Calculated properties

NbHf2TaSi4 in Pmmm / GGA-PBEsol / mean density of states in a window of roughly ±0.2 eV centred on EF 0.471 states/eV per atom
TaMo3Se6Te2 in #156 / rev-vdW-DF2 / calculated electronic band gap 0.0 eV